DFT results

At the HISS level, the (010) surface of Sr2ZnNBi (space group P21/m) (film thickness 6.3 Å) (remark: doubtful) shows a valence band maximum below the vacuum level of 4.03 eV.
At the HISS level, the (11-20) surface of ZnLaPS (space group R-3m) (film thickness 6.5 Å) shows a computed E_g^dir of 2.202 eV.
At the optPBE-vdW level, CuPt3 (space group R-3m) shows a near-Fermi-level density of states (DOS, window half-width ≈ 0.2 eV) of 1.216 states/eV per atom and a mean Fermi velocity ⟨v_F⟩ of 3.995 10⁵ m/s.
According to DFT (PBEsol), a 2D sheet of InSe2 has an EA of 5.00 eV.